Computed values

Ba1 Lu1 Ni1 O5 Yb1 [Imm2, No. 44] / DFT-PBEsol (remark: doubtful) / energy of mixing ΔE_mix (reference states: BaYb₂NiO₅ and BaLu₂NiO₅, both in space group Immm) -0.131 meV per atom